Simulation summary

rev-vdW-DF2//r²SCAN+rVV10 gives the reaction O-H* + O-GaMe2* → (O)2GaMe* + CH4 (later ligand exchange; following O-H* + GaMe3 → O-GaMe2* + CH4; the grafted Ga is bonded to one O and one OH of the surface) on amorphous SiO2 with 4.1 OH per nm² (1.45 nm² cell) (remark: not checked against measurements; one patch of a glass that a learned potential made) a ΔE to the non-interacting products (reaction energy) of -0.06 eV, an energy of reaction to the separated products, best of the sites examined of -0.17 eV, a ΔE_rxn (adsorbed products, before desorption) of -0.21 eV and a ΔE_des of the gaseous product of 0.15 eV.

r²SCAN on HSE06 geometries predicts that a Fe-on-Hf substitution (Fe_Hf) in monoclinic hafnium oxide in P2₁/c (charge +1, spin 5/2, about C1 symmetry, nucleus: O with 1 Fe at 1.80 Å and 2 Hf at 2.15 to 2.19 Å, 1.8 Å from the atom with the most spin) has an oxygen-17 quadrupole coupling constant (QCC) of -4.40 MHz and a ∫(ρ↑ − ρ↓) dV over the atom's Voronoi cell of 0.177 electrons.

RPBE + transition-state theory with r²SCAN vibrations gives CuAl₂ (copper dialuminide) in I4/mcm (off-stoichiometric, +0.2 at.% Al) (remark: the same calculation in r2SCAN missed its lab check on diffusion in compounds; a lower path may exist) an activation energy for net-transport (non-tracer) diffusion of Al in the basal plane at 300 °C of 1.82 eV, a base-10 logarithm of the in-plane (basal) diffusion coefficient of Al for net transport rather than tracer motion, in cm²/s, at 100 °C of -24.7, a base-10 logarithm of the in-plane (basal) diffusion coefficient of Al for net transport rather than tracer motion, in cm²/s, at 300 °C of -16.2 and a base-10 logarithm of the in-plane (basal) diffusion coefficient of Al for net transport rather than tracer motion, in cm²/s, at 400 °C of -13.8.

r²SCAN with HSE06 band edges gives a B-on-Hf substitution (B_Hf) in HfZrO₄ (HZO) in P2₁ (chemically ordered alloy, μ − μ_element = 0 eV for B and 0 eV for Hf) (remark: not checked against measurements) a defect formation energy ΔHD,q (q = +3, EF = EV) of 4.92 eV, a defect formation energy ΔHD,q (q = +2, EF = EV) of 5.47 eV, a defect formation energy ΔHD,q (q = +1, EF = EV) of 6.23 eV, a defect formation energy ΔHD,q (q = -1, EF = EV) of 8.54 eV and a defect formation energy E^f for a mid-gap Fermi level of 5.69 eV.

HSE06 ΔSCF on r²SCAN geometries predicts that a Ga atom (neighbours O at 1.84, 1.88 and 1.89 Å; H at 1.64 Å; nearest metal Zn at 3.08 Å; 1.64 Å from the defect) at an O vacancy holding one H (charge +1; as H on metal; the missing O was bonded to 1 In, 1 Ga and 1 Zn; nearest metals Ga at 1.8 Å, Zn at 2.0 Å, In at 2.5 Å, Zn at 3.3 Å and In at 3.8 Å) in amorphous oxide with a metal composition of In:Ga:Zn = 5:1:6 (remark: not checked against measurements; a learned potential made the glass; without the cell's charged background, about 0.2 eV higher per unit of positive charge) has an EB(Ga 2p) − ⟨EB(Ga 2p, defect-free film)⟩ of 0.54 eV.

r2SCAN meta-GGA predicts that a Zn atom (bonded to 4 O at 1.90 to 2.06 Å) in amorphous InGaZnO4 (cooled at 3 K/ps) (defect-free, quenched sample 1) (remark: such values missed their lab check; a learned potential made the glass) has a C_Q (e²qQ/h) of ⁶⁷Zn of -24.0 MHz and an electric-field-gradient (EFG) asymmetry η of 0.18.

ωB97M-V//ωB97X-D3(BJ) predicts that the gas-phase dissociative ionization e⁻ + ZrCl(OH)3 → Zr(OH)3⁺ + Cl + 2 e⁻ (remark: not checked against measurements) has a 0 K thermochemical threshold energy of 11.48 eV.

harmonic transition-state theory on optB88-vdW//rev-vdW-DF2 predicts that Al(CH₃CH(CH₂)CH₃)2* → Al(CH₃CH(CH₂)CH₃)* + CH₃CH(CH₂)CH₃* on the Al/Ni-terminated NiAl(110) surface (remark: the same calculation in rev-vdW-DF2 missed its lab check on barriers; the saddle has no imaginary mode on a rigid slab) has a log₁₀ of the forward rate constant kf (s⁻¹) at 200 °C of 6.1, a log₁₀ of the forward rate constant kf (s⁻¹) at 300 °C of 7.1, a log₁₀ of the forward rate constant kf (s⁻¹) at 400 °C of 7.8 and a log₁₀(k_−1/s⁻¹), reverse step, per site with θ = 1 for each reacting adsorbate, T = 300 °C of 11.3.